Calculated properties

LAK on r2SCAN geometries gives an O atom (neighbours Ga at 1.79 Å (which has 3 O), Zn at 1.93 Å (5 O), Zn at 2.06 Å (6 O); 2.81 Å from the defect) at an O vacancy (charge +1; the missing O was bonded to 1 In, 1 Ga and 2 Zn; nearest metals Ga at 1.9 Å, Zn at 2.2 Å, Zn at 2.3 Å, In at 2.4 Å and Zn at 3.3 Å) in InGaZnO$_4$ (amorphous) (remark: a learned potential made the glass; it may ionize in a larger cell; this form is never the stable one in HSE06) a s-projected atomic spin population (PAW sphere) of 0.005 electrons and a p-electron spin moment of the atom within its PAW sphere of 0.046 electrons.
transition-state theory on r2SCAN+rVV10 gives the reaction O-H* + Ru(EtCp)2 → O-Ru(EtCp)* + EtCpH (Ru(EtCp)2 = bis(ethylcyclopentadienyl)ruthenium) at a full inhibitor layer of benzotriazole (bound by benzotriazole + OH* → C6H4N3* + H2O; 2.1 per nm²) on amorphous SiO$_2$ film surface with an areal OH density of 4.1/nm² (in-plane cell area 1.45 nm², pressure of the gas 10 Pa) (remark: not checked against measurements; an unconfirmed saddle; one patch of a glass that a learned potential made; the separated products may be too high; the slab has a lower form; with estimated vibrations) a common logarithm of the net per-site reaction rate in s⁻¹ at 150 °C, competition from other reactions ignored of -21.4, a common logarithm of the net per-site reaction rate in s⁻¹ at 250 °C, competition from other reactions ignored of -18.0 and a common logarithm of the net per-site reaction rate in s⁻¹ at 350 °C, competition from other reactions ignored of -15.6.